Computed values

Within DD-r2SCAN, Ir on Sn's site in rutile SnO2 (P42/mnm) (net spin 1 μB at charge +2 and 2 μB at charge +1) (remark: such barriers missed their lab check, and real ones can be far lower) is found to have an electron capture barrier Eb (classical, CCD, initial charge state q = +2) of 1.86 eV, a non-radiative electron-capture barrier by Marcus theory, starting from charge state +2 of 2.38 eV, a classical thermal barrier for hole capture from the 1D configuration-coordinate model, starting charge state +1 of 0.01 eV and a Marcus barrier height for hole trapping at the defect with charge +1 of 0.01 eV.
Within DFT-HSE06, substitutional carbon on the oxygen site (CO) in monoclinic zirconium dioxide (on the O site with 4 Zr neighbours at a mean 2.21 Å, net spin 1 μB at charge -1 and 0 μB at charge -2) (remark: one charge is never the lowest (negative U); the host also self-traps holes; from an extrapolated curve; such barriers missed their lab check, and real ones can be far lower) is found to have a classical thermal barrier for hole capture from the 1D configuration-coordinate model, starting charge state -2 of 1.09 eV.
The aluminum-fluorine pair (Al_{Ga}–Fᵢ) in IGZO (P2/m) (with its cations ordered, net spin 1 μB at charge 0 and 0 μB at charge -1) was studied in HISS (remark: the carrier changes its orbital on the way; such barriers missed their lab check, and real ones can be far lower), where its electron capture barrier Eb (classical, CCD, initial charge state q = 0) equals 0.18 eV, its non-radiative electron-capture barrier by Marcus theory, starting from charge state 0 equals 0.19 eV and its Marcus barrier height for hole trapping at the defect with charge -1 equals 0.00 eV.
Within DFT-r2SCAN, substitutional fluorine on the oxygen site (FO) in cubic yttria (Ia3̄) (net spin 0 μB at charge +1 and 1 μB at charge 0) (remark: from an extrapolated curve; such barriers missed their lab check, and real ones can be far lower) is found to have an electron capture barrier Eb (classical, CCD, initial charge state q = +1) of 0.14 eV and a non-radiative electron-capture barrier by Marcus theory, starting from charge state +1 of 0.15 eV.
The scandium-vacancy pair (ScSi–VSi) in 4H-silicon carbide (on the hexagonal site of Si and the quasi-cubic site of Si, net spin 2 μB at charge -1 and 3 μB at charge -2, in a metastable form at charge -1) was studied in HISS (remark: the same atoms are lower as another defect; may be a broken-symmetry spin state; the spin is unsure; the pair isn't bound at some charges; such barriers missed their lab check, and real ones can be far lower), where its electron capture barrier Eb (classical, CCD, initial charge state q = -1) equals 1.80 eV and its non-radiative electron-capture barrier by Marcus theory, starting from charge state -1 equals 1.68 eV.
Ge on Al's site in α-Al2O3 (R-3c) (net spin 0 μB at charge +1 and 1 μB at charge 0) was studied in HISS (remark: one charge is never the lowest (negative U); from an extrapolated curve; such barriers missed their lab check, and real ones can be far lower), where its electron capture barrier Eb (classical, CCD, initial charge state q = +1) equals 0.02 eV.
Substitutional arsenic on the selenium site (AsSe) in zinc-blende ZnSe (net spin 0 μB at charge +1 and 1 μB at charge 0) was studied in DFT-HSE06 (remark: one vibration describes it poorly; such barriers missed their lab check, and real ones can be far lower), where its electron capture barrier Eb (classical, CCD, initial charge state q = +1) equals 0.00 eV.
The hydrogen-oxygen pair (Hᵢ–Oᵢ) in monoclinic gallium(III) oxide (net spin 1 μB at charge +2 and 0 μB at charge +1) was studied in DFT-HSE06 (remark: the pair isn't bound at some charges; such barriers missed their lab check, and real ones can be far lower), where its electron capture barrier Eb (classical, CCD, initial charge state q = +2) equals 0.34 eV.